Calculated properties

formula  space group  case  method  remark  result
gas-phase electron-impact dissociative ionization SCl + e⁻ → S⁺ + Cl + 2e⁻  -  -  CCSD(T)//ωB97X-D3(BJ)  not checked against measurements  thermochemical threshold at 0 K 13.05 eV
rhombohedral ZnInGaO4  R3m, no. 160  Zr-for-In substitution (Zr_In), ordered structure, +1 charge state, defect concentration 1×10²⁰ cm⁻³, electron-phonon scattering neglected  HSE06 (partly with r2SCAN force constants) + T-matrix and Boltzmann transport  the same calculation in r2SCAN missed its lab check on dopants that give free carriers; the change in the bonds probably reaches beyond the atoms calculated; the real, disordered material conducts heat much less well  mean phonon-defect scattering rate at 0.5 THz (mass perturbation only) 0.00061 ns⁻¹; mean phonon-defect scattering rate at 1 THz (mass perturbation only) 0.0095 ns⁻¹; mean phonon-defect scattering rate at 1.5 THz (mass perturbation only) 0.053 ns⁻¹; mean phonon-defect scattering rate at 2 THz (mass perturbation only) 0.16 ns⁻¹; mean phonon-defect scattering rate at 3 THz (mass perturbation only) 10 ns⁻¹; mean phonon-defect scattering rate at 4 THz (mass perturbation only) 3.7 ns⁻¹
reaction ZrBr3* → ZrBr2* + Br* on Si-terminated ZrSi2(021) (axes c < a < b)  -  -  rev-vdW-DF2  -  Zr-Br bond length in the transition state (breaking bond) 3.55 Å; magnitude of the TS imaginary frequency with the slab atoms held fixed 71 cm^-1; net adsorbate charge at the transition state from Bader analysis -0.21 e; zero-point vibrational energy correction to the forward reaction barrier -0.01 eV
monoclinic HfO2  -  P-for-O substitution (P_O), defect charge -1, O site with CN = 3, C1 point symmetry  RPBE at r2SCAN's lattice  -  mean P–Hf distance (defect P to 2 Hf neighbours) 2.387 Å
*SiClI2 → *SiClI + *I on CoSi2(111) (Si-terminated)  -  -  optB88-vdW//rev-vdW-DF2  not checked against measurements  reaction energy with each species adsorbed separately -0.35 eV
hexagonal TaN  P-6m2, no. 187  vacancies created by randomly removing N atoms, 11.8 defects per 100 lattice sites, i.e. 24% of the N sublattice  PBEsol  -  typical N–N nearest-neighbor distance 2.86 Å; typical dNN(N→Ta) 2.19 Å; typical Ta–Ta nearest-neighbor distance 2.85 Å
gas-phase protolysis Rh(Me-amd)(CO)2 + HCOOH → Rh(HCOO)(CO)2 + HMe-amd  -  HMe-amd: N,N'-dimethylacetamidine, Me-amd: N,N'-dimethylacetamidinate  r2SCAN-D4//ωB97X-D3(BJ)  the same calculation in ωB97M-V missed its lab check on activation energies; the saddle lies below the separated products  H(TS) − H(separated reactants) at 298 K on the singlet (S = 0) surface -7.1 kJ mol⁻¹
intermediate in the aqueous oxidation of the Si-Si bond of SiH(OH)-SiH2 in the ring SiH(OH)(SiH2)3 (a cluster model of amorphous silicon) by peracetic acid  -  3 further explicit waters, etchant at 1 mol/L, multistep oxidation; at this point: adduct  ωB97M-V/SMD//B3LYP-D4  -  Si-Si Wiberg bond order (bond to the leaving group) 0.88; IAO charge on the central Si atom 0.87 e; IAO charge on the leaving Si 0.13 e